Computed values

PBEsol predicts that CuIr (P4/mmm) has a min. optical phonon freq. at Γ (imag. as negative) of 172.6 cm-1.
LDA gives ordered Hg₀.₅Cd₀.₅S₀.₇₅Se₀.₂₅ (P3m1) a min. optical phonon freq. at Γ (imag. as negative) of 21.95 cm-1.
HSE06 predicts that MgY2Se4 (P-6m2) has a calculated direct gap E_g,dir of 2.422 eV.
PBEsol predicts that PtPdNi2Si4 (Pm) (+1.5% uniaxial strain along [010]) has a mean atomic volume of 13.3 Å^3/atom.